Calculated properties

1. hexagonal SnGe (P63/mmc): PET-MAD-S 1.6 (machine-learned potential) total-energy difference E − E_I-4m2 44.10 meV atom⁻¹
2. orthorhombic HZO (Cmmm): r2SCAN meta-GGA total-energy difference E − E_I-4m2 11.20 meV atom⁻¹